First-principles data

Cu2Au2In (C2/m) | r²SCAN | imaginary part of the interband dielectric function at 0.5 eV: 68 | imaginary part of the interband dielectric function at 0.75 eV: 25 | imaginary part of the interband dielectric function at 1 eV: 20 | imaginary part of the interband dielectric function at 1.25 eV: 9.1 | imaginary part of the interband dielectric function at 1.5 eV: 5.2 | imaginary part of the interband dielectric function at 2 eV: 8.2
Pd9CuGa2 (P4/mmm) | r²SCAN | imaginary part of the interband dielectric function at 0.5 eV: 130 | imaginary part of the interband dielectric function at 0.75 eV: 76 | imaginary part of the interband dielectric function at 1 eV: 42 | imaginary part of the interband dielectric function at 1.25 eV: 30 | imaginary part of the interband dielectric function at 1.5 eV: 29 | imaginary part of the interband dielectric function at 2 eV: 20
tetragonal As1 Ga1 La1 Rh2 (P4/nmm) | r²SCAN | imaginary part of the interband dielectric function at 3 eV: 13 | imaginary part of the interband dielectric function at 5 eV: 8.0
orthorhombic B4 Ir2 La2 Rh3 (Fmmm) | r²SCAN | imaginary part of the interband dielectric function at 3 eV: 13 | imaginary part of the interband dielectric function at 5 eV: 9.8
Sc2VRu5Si2 (P4/mbm) | r²SCAN | imaginary part of the interband dielectric function at 3 eV: 25 | imaginary part of the interband dielectric function at 5 eV: 11
trigonal Au2 Mg6 Rh1 (P-3m1) | r²SCAN | imaginary part of the interband dielectric function at 3 eV: 7.9 | imaginary part of the interband dielectric function at 5 eV: 3.3
monoclinic In3 Ir2 La3 (C2/m) | r²SCAN | imaginary part of the interband dielectric function at 3 eV: 13 | imaginary part of the interband dielectric function at 5 eV: 8.2
tetragonal Ca1 Si6 Sr9 (I4/m) | r²SCAN | imaginary part of the interband dielectric function at 0.5 eV: 3.9 | imaginary part of the interband dielectric function at 0.75 eV: 6.2 | imaginary part of the interband dielectric function at 1 eV: 6.6 | imaginary part of the interband dielectric function at 1.25 eV: 7.5 | imaginary part of the interband dielectric function at 1.5 eV: 12 | imaginary part of the interband dielectric function at 2 eV: 14
tetragonal Au2 Ba1 Ga1 Zn1 (I-4m2) | r²SCAN | imaginary part of the interband dielectric function at 0.5 eV: 52 | imaginary part of the interband dielectric function at 0.75 eV: 33 | imaginary part of the interband dielectric function at 1 eV: 31 | imaginary part of the interband dielectric function at 1.25 eV: 26 | imaginary part of the interband dielectric function at 1.5 eV: 24 | imaginary part of the interband dielectric function at 2 eV: 21
rhombohedral Ca1 Ga2 Rh4 Si1 (R-3m) | r²SCAN | imaginary part of the interband dielectric function at 0.5 eV: 19 | imaginary part of the interband dielectric function at 0.75 eV: 37 | imaginary part of the interband dielectric function at 1 eV: 31 | imaginary part of the interband dielectric function at 1.25 eV: 29 | imaginary part of the interband dielectric function at 1.5 eV: 22 | imaginary part of the interband dielectric function at 2 eV: 18
tetragonal Cu4 Sb2 Sr1 (P42/mnm) | r²SCAN | imaginary part of the interband dielectric function at 0.5 eV: 26 | imaginary part of the interband dielectric function at 0.75 eV: 25 | imaginary part of the interband dielectric function at 1 eV: 22 | imaginary part of the interband dielectric function at 1.25 eV: 20 | imaginary part of the interband dielectric function at 1.5 eV: 24 | imaginary part of the interband dielectric function at 2 eV: 17
orthorhombic Ir5 Sc1 (Cmmm) | r²SCAN | imaginary part of the interband dielectric function at 3 eV: 24 | imaginary part of the interband dielectric function at 5 eV: 9.3
tetragonal Ga1 Nb1 Pt1 Ru1 (I-4m2) | r²SCAN | imaginary part of the interband dielectric function at 0.5 eV: 53 | imaginary part of the interband dielectric function at 0.75 eV: 49 | imaginary part of the interband dielectric function at 1 eV: 35 | imaginary part of the interband dielectric function at 1.25 eV: 29 | imaginary part of the interband dielectric function at 1.5 eV: 37 | imaginary part of the interband dielectric function at 2 eV: 26
Sr4CuAgN2 (Amm2) | r²SCAN | imaginary part of the interband dielectric function at 3 eV: 6.1 | imaginary part of the interband dielectric function at 5 eV: 2.8
Hf3TaZn2 (P4/mmm) | r²SCAN | imaginary part of the interband dielectric function at 3 eV: 16 | imaginary part of the interband dielectric function at 5 eV: 8.3
rhombohedral Ca1 Sn6 Sr1 (R-3m) | r²SCAN | imaginary part of the interband dielectric function at 0.5 eV: 82 | imaginary part of the interband dielectric function at 0.75 eV: 68 | imaginary part of the interband dielectric function at 1 eV: 69 | imaginary part of the interband dielectric function at 1.25 eV: 59 | imaginary part of the interband dielectric function at 1.5 eV: 46 | imaginary part of the interband dielectric function at 2 eV: 28
Ca2Zn4GaGe3 (P-4m2) | r²SCAN | imaginary part of the interband dielectric function at 3 eV: 23 | imaginary part of the interband dielectric function at 5 eV: 6.7
Pt2ZnAl (P4/mmm) | r²SCAN | imaginary part of the interband dielectric function at 0.5 eV: 11 | imaginary part of the interband dielectric function at 0.75 eV: 11 | imaginary part of the interband dielectric function at 1 eV: 12 | imaginary part of the interband dielectric function at 1.25 eV: 11 | imaginary part of the interband dielectric function at 1.5 eV: 10 | imaginary part of the interband dielectric function at 2 eV: 8.4
orthorhombic Au3 Ca8 Pd2 (Cmmm) | r²SCAN | imaginary part of the interband dielectric function at 3 eV: 3.1 | imaginary part of the interband dielectric function at 5 eV: 3.9
Y3MgAgAu2Al2 (Amm2) | r²SCAN | imaginary part of the interband dielectric function at 3 eV: 12 | imaginary part of the interband dielectric function at 5 eV: 6.5
orthorhombic Mo1 N2 Zr1 (Pnma) | r²SCAN | imaginary part of the interband dielectric function at 3 eV: 16 | imaginary part of the interband dielectric function at 5 eV: 8.3
orthorhombic Ir1 Mg1 Sr1 (Pnma) | r²SCAN | imaginary part of the interband dielectric function at 0.5 eV: 49 | imaginary part of the interband dielectric function at 0.75 eV: 23 | imaginary part of the interband dielectric function at 1 eV: 23 | imaginary part of the interband dielectric function at 1.25 eV: 24 | imaginary part of the interband dielectric function at 1.5 eV: 20 | imaginary part of the interband dielectric function at 2 eV: 16
tetragonal Mg4 Sb1 Sn1 (P4/mmm) | r²SCAN | imaginary part of the interband dielectric function at 3 eV: 27 | imaginary part of the interband dielectric function at 5 eV: 5.2
orthorhombic Cu1 Mg6 Si1 (Amm2) | r²SCAN | imaginary part of the interband dielectric function at 0.5 eV: 122 | imaginary part of the interband dielectric function at 0.75 eV: 88 | imaginary part of the interband dielectric function at 1 eV: 62 | imaginary part of the interband dielectric function at 1.25 eV: 43 | imaginary part of the interband dielectric function at 1.5 eV: 32 | imaginary part of the interband dielectric function at 2 eV: 18